Simulation summary

When the F_O-Y_Hf associate in ferroelectric orthorhombic HfO2 (charge -1, spin 1/2, on the O site with 3 Hf at a mean 2.10 Å, about C1 symmetry, nucleus: Y with 7 O at 2.14 to 2.91 Å and 1 F at 2.36 Å, part of the defect, 3.88 Å from the atom with the most spin) is calculated with PBEsol on HSE06 geometries (remark: this charge is never the stable one; the electron may be partly the host's own), the net spin on the atom (in its Voronoi cell) is 0.003 electrons.

We ran DD-PBE0 on HSE06 geometries on Mn on Si's site in 3C-SiC in F-43m (3C polytype, charge -1, spin 2, about Cs symmetry, nucleus: Si with 4 C at 1.83 to 1.89 Å, 3.11 Å from the atom with the most spin) and found that its net spin on the atom (in its Voronoi cell) is 0.027 electrons.